alpha-quartz silica [P3<sub>2</sub>21, No. 154], V<sub>O</sub>-V<sub>Si</sub> complex, charge +1, spin 1/2, about C1 symmetry, nucleus: O with 2 Si at 1.59 to 1.64 Å, 3.52 Å from the atom with the most spin | HSE06 hybrid DFT (remark: this charge is never the stable one) | ¹⁷O HFC principal value A<sub>ii</sub> (lowest in magnitude) 1.23 MHz | ¹⁷O principal hyperfine coupling constant (middle by magnitude) 1.32 MHz | largest-magnitude principal value of the ¹⁷O hyperfine tensor -18.5 MHz | core correction A<sub>1c</sub> to the ¹⁷O Fermi-contact hyperfine coupling 5.19 MHz
monoclinic hafnium oxide, N<sub>i</sub> center, charge 0, spin 1/2, about C1 symmetry, nucleus: O with 4 Hf at 2.16 to 2.25 Å, 2.76 Å from the atom with the most spin | HSE06 hybrid DFT | ¹⁷O HFC principal value A<sub>ii</sub> (lowest in magnitude) -9.35 MHz | ¹⁷O principal hyperfine coupling constant (middle by magnitude) -9.39 MHz | largest-magnitude principal value of the ¹⁷O hyperfine tensor -23.3 MHz | core correction A<sub>1c</sub> to the ¹⁷O Fermi-contact hyperfine coupling 3.54 MHz